First-principles data

Crystal, Case, Theory, Remark, Result
isolated Zn⁰–I⁰ atom pair, "lowest state identified, spin-unrestricted SCF", scalar-relativistic r2SCAN, -, net number of unpaired spins at a separation of 0.3 Å 1; net number of unpaired spins at a separation of 0.35 Å 1; net number of unpaired spins at a separation of 0.4 Å 1; net number of unpaired spins at a separation of 0.45 Å 3; net number of unpaired spins at a separation of 0.5 Å 3; net number of unpaired spins at a separation of 0.6 Å 1
isolated Tc⁰–Bi⁰ atom pair, "lowest state identified, spin-unrestricted SCF", scalar-relativistic Hartree-Fock, unlike r2SCAN's, net number of unpaired spins at a separation of 0.5 Å 2; net number of unpaired spins at a separation of 1.3 Å 2; net number of unpaired spins at a separation of 1.4 Å 4; net number of unpaired spins at a separation of 1.5 Å 6; net number of unpaired spins at a separation of 1.6 Å 6; net number of unpaired spins at a separation of 1.8 Å 6
isolated Kr⁰–Hg⁰ atom pair, "lowest state identified, spin-unrestricted SCF", scalar-relativistic r2SCAN, "spin-contaminated, so the true ground state's may differ", net number of unpaired spins at a separation of 0.45 Å 0.00
isolated H⁰–C⁰ atom pair, "lowest state identified, spin-unrestricted SCF", scalar-relativistic CCSD(T), unlike r2SCAN's, net number of unpaired spins at a separation of 0.2 Å 1; net number of unpaired spins at a separation of 0.25 Å 1; net number of unpaired spins at a separation of 0.3 Å 1; net number of unpaired spins at a separation of 0.35 Å 1; net number of unpaired spins at a separation of 0.4 Å 1; net number of unpaired spins at a separation of 0.45 Å 1
isolated Ti⁰–Br⁰ atom pair, "lowest state identified, spin-unrestricted SCF", scalar-relativistic LDA, unlike r2SCAN's, net number of unpaired spins at a separation of 1 Å 1; net number of unpaired spins at a separation of 1.1 Å 3; net number of unpaired spins at a separation of 1.2 Å 3; net number of unpaired spins at a separation of 2 Å 1
isolated Mn⁰–La⁰ atom pair, "lowest state identified, spin-unrestricted SCF", scalar-relativistic ωB97M-V, unlike r2SCAN's, net number of unpaired spins at a separation of 0.4 Å 2
isolated He⁰–Ge⁰ atom pair, "lowest state identified, spin-unrestricted SCF", scalar-relativistic r2SCAN, -, net number of unpaired spins at a separation of 0.07 Å 2; net number of unpaired spins at a separation of 0.1 Å 2; net number of unpaired spins at a separation of 0.125 Å 2; net number of unpaired spins at a separation of 0.15 Å 2; net number of unpaired spins at a separation of 0.2 Å 2; net number of unpaired spins at a separation of 0.25 Å 2
isolated K⁰–Fe⁰ atom pair, "lowest state identified, spin-unrestricted SCF", scalar-relativistic PBE0, unlike r2SCAN's, net number of unpaired spins at a separation of 1.6 Å 3